compound, symmetry, functional, result
Ac2HAsO2, P3m1, HSE06 hybrid DFT, theoretical direct band gap 1.41 eV
defect chalcopyrite cadmium selenogallate, I-4, DFT (PBE), net magnetization 0.00 μB per atom